Simulation summary

PBEsol predicts that a neutral zirconium-on-hafnium antisite (ZrHf) in ordered Hf0.5Zr0.5N (space group P-3m1) (supercell size: 32 atoms) has an average outward displacement of the defect's nearest neighbors of 0.021 Å and a largest atomic shift in the host crystal of 0.021 Å.
PBE+D3(BJ) gives a two-dimensional structure of PtS2 (platinum disulfide) (space group P-3m1) (1-layer-thick film) a cleavage energy Ecl of 0.57 J m⁻².
PET-OMat-S+D3(BJ) (machine-learned potential) gives HfSSe (space group Cm) an atomic volume of 23.0 A^3/atom.
r²SCAN predicts that a bismuth atom occupying a tellurium lattice site (BiTe) (next to 2 Pt and 1 Zr) in a sheet of ZrPtSe2Te2 (x_Bi = 25%) (remark: doubtful) has a work function Φ of 5.15 eV.
PET-OMat-S (machine-learned potential) predicts that PtRu2GaAl2(1 0 0) surface (space group Cmmm) (10.6 Å thin film) has a specific surface energy of 1.83 J m⁻².
PBE+D3(BJ) predicts that ordered Al0.5In0.25Ga0.25Te0.25Se0.75 (space group Cm) has a mean separation ⟨d⟩ between indium and its 4 closest neighbors of 2.671 Å and a mean separation ⟨d⟩ between aluminum and its 4 closest neighbors of 2.502 Å.
PBE gives ordered Zr0.5Ti0.5WN (space group Amm2) (remark: doubtful: the cell's symmetry or starting geometry may have kept it from a lower structure) a mean nearest-neighbour distance of 2.065 Å and a minimum nearest-neighbour distance of 2.026 Å.
PBEsol predicts that Ca3Au(0 1 0) surface (space group Pnma) (9.7 Å thin film) (remark: doubtful) has a DOS within ~0.2 eV of EF of 0.889 states/eV per atom.
HSE06 predicts that ordered Sc0.5Al0.5N (space group R-3m) has a computed energy band gap of 1.92 eV.
r²SCAN+rVV10 gives a sheet of SnBiSbTe4 (space group R3m) (2 layers) (remark: doubtful) a valence band maximum below the vacuum level of 4.84 eV.
PBE predicts that PdPtGe2(1 0 0) surface (space group Pmn21) (7.3 Å thin film) has a DOS within ~0.2 eV of EF of 0.416 states/eV per atom.
WC predicts that tetragonal gamma-lithium aluminate has a computed lowest direct band-gap energy E_dir of 4.475 eV.